compound  space group  functional  result
CdSnPAs  I212121  PET-MAD-S 1.6 (machine-learned potential)  volume 26.9 Å³/atom
tetragonal Rb2HfBrI5  I4mm, No. 107  r²SCAN+SOC  ΔH_f -1.62 eV/atom